Relaxed structures from a DFT study of the aqueous cleavage of the Si-O bond of Si(OH)2F-OSi(OH)3 (a cluster model of SiO2) by H3PO4; 4 further explicit waters

They can include metastable forms and fragments. Learned potentials proposed many of the starting structures.

The reactants' complex (1 F, 16 H, 14 O, 1 P and 2 Si atoms, singlet), relaxed in B3LYP-D4 in a continuum of water:
34
pbc="F F F"
O -0.241 -3.972 1.199
Si 0.141 -2.629 0.358
O 1.111 -2.993 -0.894
O -1.253 -1.915 -0.114
O 0.93 -1.665 1.415
Si 1.38 -0.18 1.866
O 0.116 0.633 2.478
O 2.159 0.618 0.69
F 2.451 -0.41 3.038
O -1.27 0.367 -1.528
P -0.096 1.168 -2.059
O 0.841 0.234 -2.926
O -0.629 2.241 -3.116
O 0.701 1.941 -1.039
O -2.472 -0.492 1.986
O 2.768 -0.941 -1.553
O -2.682 1.423 0.313
O -0.641 2.829 1.114
H -0.778 -4.662 0.781
H 1.773 -2.32 -1.188
H -1.214 -1.11 -0.7
H -0.127 1.517 2.094
H 1.623 1.161 0.033
H -0.107 2.692 0.288
H 1.597 -0.21 -2.433
H -1.305 1.905 -3.73
H -1.631 -0.19 2.391
H -2.179 -1.155 1.321
H 3.659 -1.025 -1.925
H 2.847 -0.404 -0.734
H -2.175 1.007 -0.486
H -2.698 0.67 1.025
H -2.026 2.102 0.675
H -0.572 3.765 1.359

The products' complex (1 F, 16 H, 14 O, 1 P and 2 Si atoms, singlet), relaxed in B3LYP-D4 in a continuum of water:
34
pbc="F F F"
O -1.222 -1.698 2.268
Si -0.105 -0.526 2.418
O 0.372 -0.359 3.971
O -0.72 0.922 1.939
O 1.28 -0.88 1.619
Si 2.166 2.111 0.24
O 0.989 2.815 1.091
O 3.087 1.062 1.058
F 3.143 3.291 -0.223
O 1.056 1.97 -3.483
P 0.409 1.339 -2.166
O -0.706 2.239 -1.753
O 1.605 1.376 -1.109
O 0.093 -0.123 -2.395
O -2.144 -1.004 -1.559
O -1.264 -2.969 -0.131
O -2.446 1.101 -0.096
O 1.163 -2.025 -0.783
H -1.288 -2.221 1.431
H -0.201 0.118 4.588
H -1.432 0.951 1.244
H 0.301 2.209 1.473
H 2.592 0.264 1.373
H 1.752 1.428 -3.894
H -1.872 1.648 -0.705
H 0.887 -1.331 -1.435
H -1.904 -1.819 -0.998
H -1.255 -0.669 -1.965
H -0.316 -2.889 -0.408
H -1.537 -3.888 -0.281
H -3.291 1.566 0.001
H -2.413 -0.253 -0.927
H 1.974 -2.428 -1.129
H 1.247 -1.327 0.727

The reactants' complex (1 F, 16 H, 14 O, 1 P and 2 Si atoms, singlet), relaxed in B3LYP-D4 in a continuum of water:
34
pbc="F F F"
O 3.528 1.156 -1.613
Si 2.074 0.845 -0.937
O 2.195 -0.166 0.33
O 1.542 2.289 -0.381
O 1.105 0.187 -2.071
Si -0.309 -0.283 -2.679
O -1.484 0.82 -2.558
O -0.754 -1.739 -2.052
F -0.085 -0.515 -4.25
O -1.054 0.611 0.002
P -1.678 0.301 1.314
O -3.184 -0.139 1.208
O -0.898 -0.842 2.077
O -1.742 1.496 2.315
O -3.332 -1.89 -0.735
O 2.24 0.662 2.997
O 0.53 2.673 2.254
O 0.516 -2.268 0.384
H 3.98 0.458 -2.111
H 1.635 -0.985 0.349
H 1.736 3.09 -0.891
H -1.634 1.014 -1.599
H -0.728 -2.524 -2.623
H -0.375 -1.454 1.476
H -3.322 -0.815 0.463
H 1.768 -0.022 3.496
H -3.995 -1.677 -1.41
H -2.47 -1.842 -1.2
H 2.27 0.323 2.073
H 1.141 2.006 2.658
H 0.791 2.656 1.307
H -0.847 2.017 2.336
H 0.793 -3.182 0.552
H 0.047 -2.263 -0.48

An intermediate (1 F, 16 H, 14 O, 1 P and 2 Si atoms, singlet), relaxed in B3LYP-D4 in a continuum of water:
34
pbc="F F F"
O -0.245 2.533 1.255
Si -1.554 1.594 1.038
O -2.783 2.561 1.535
O -1.461 0.25 1.98
O -1.832 1.18 -0.509
Si -1.2 0.305 -1.759
O -1.49 -1.347 -1.777
O -0.17 1.041 -2.858
F -2.551 0.613 -2.75
O 2.667 -0.19 0.092
P 1.442 -0.977 -0.445
O 1.056 -2.032 0.631
O 1.926 -1.754 -1.694
O 0.292 -0.036 -0.73
O 0.657 -0.171 3.7
O 2.088 1.334 2.051
O -1.514 -2.206 0.783
O 2.027 -0.286 -3.748
H 0.625 2.129 1.485
H -3.69 2.254 1.392
H -1.575 -0.643 1.574
H -2.249 -1.598 -2.326
H -0.639 1.418 -3.618
H 2.487 0.437 0.89
H 0.058 -2.2 0.75
H 2.038 -1.181 -2.558
H -0.151 -0.063 3.144
H 0.89 -1.109 3.627
H 2.793 1.853 2.468
H 1.675 0.763 2.763
H -1.996 -3 1.06
H -1.695 -2.062 -0.18
H 2.808 0.289 -3.762
H 1.265 0.3 -3.504

An intermediate (1 F, 16 H, 14 O, 1 P and 2 Si atoms, singlet), relaxed in B3LYP-D4 in a continuum of water:
34
pbc="F F F"
O -0.375 -2.258 1.832
Si 0.925 -1.326 1.457
O 1.368 -1.73 -0.044
O 2.05 -1.62 2.598
O 0.464 0.273 1.495
Si 1.671 1.916 1.233
O 0.966 2.514 2.591
O 2.848 0.76 1.254
F 2.684 3.217 1.056
O 0.797 2.54 -2.662
P 0.367 1.502 -1.525
O -1.142 1.404 -1.47
O 0.858 2.181 -0.189
O 1.134 0.242 -1.806
O -0.13 -1.785 -3.124
O -2.675 -1.783 0.379
O -2.219 -0.84 -1.991
O -1.976 0.863 1.099
H -0.638 -2.342 2.763
H 1.319 -1.008 -0.729
H 2.806 -1.008 2.573
H 0.33 1.94 3.041
H 3.754 1.079 1.128
H 0.297 3.374 -2.66
H -2.388 -1.285 -1.092
H -2.447 0.013 0.971
H -1.453 -1.33 -2.473
H 0.433 -1.045 -2.783
H -3.389 -2.427 0.504
H -1.895 -2.119 0.877
H -1.826 0.094 -1.79
H -0.143 -1.685 -4.089
H -1.826 1.191 0.18
H -0.548 0.485 1.397
